* S diffusion along the coincidence interface of Cu(111) with Si-terminated 3C-SiC(111), matched at 13:9 surface cells, rotated by 13.9°, SiC strained by -1.4% and -1.4%: PBEsol (remark: the same calculation in r2SCAN missed its lab check; an idealized interface) Em of the S–vacancy complex on Cu sites, ∥ [-101] 1.44 eV, Em of the S–vacancy complex on Cu sites, ∥ [1-21] 1.44 eV